First-principles data

compound; symmetry; theory; formation energy from the elements [eV/atom]
Ba15V32Sb2O83(SeO3)15; Pm; r²SCAN; -2.30
Fe2TaN3; Cmc21; r²SCAN; -0.48
RbCa2Mo2O8(OH)·H2O; Cc; HSE; -2.13
Ir2HgAl3; P4/nmm; r²SCAN; -0.55
Si2O(BO3)2; P321; r²SCAN; -2.77
ScGeTe3; P-31m; r2SCAN+rVV10; -0.77
NiCu12Ga3; Im-3m; r²SCAN; -0.06
SiSe; Cmcm; r2SCAN+rVV10; -0.33